Simulation summary

crystal  space group  system  method  work function Φ [eV]  measured
white tin (Sn)  -  (100) facet, film thickness 11.9 Å  DFT (PBE)  4.05  work function = 4.4 eV ((100) face)
TaSnS2Se2  #6  ultrathin sheet, 2-layer  PBE+D3(BJ)  5.42  -
PdSb2  #15  (001) facet, film thickness 15.0 Å  HSE03  4.65  -
TiPdSi2  #11  (010) facet, film thickness 7.1 Å  DFT (PBE)  4.52  -
zinc-blende GaSb  F-43m  (110) surface, 6.5 Å film  DFT (PBEsol)  4.66  work function = 4.76 eV (single crystal, (110) face, p-type)
Y2Sc3N5  #12  (100) facet, film thickness 4.7 Å  DFT (PBEsol)  3.20  -
Ni2SiGe  Pmc21  (110) surface, 8.7 Å film  DFT (PBEsol)  4.70  -
BaSi2  #191  (11-20) facet, film thickness 8.2 Å  DFT (PBEsol)  3.21  -
Nb2CN  #44  (100) facet, film thickness 4.5 Å  r2SCAN meta-GGA  3.96  -
CoNiB  #46  (010) facet, film thickness 5.0 Å  DFT (PBE)  4.27  -
Au  #139  (001) facet, film thickness 8.6 Å  DFT (PBE)  4.86  Au (fcc, Fm-3m): work function = 5.47 eV (single crystal, (001) face)
Co2NiSi6  #139  (100) facet, film thickness 3.8 Å  r2SCAN meta-GGA  4.82  -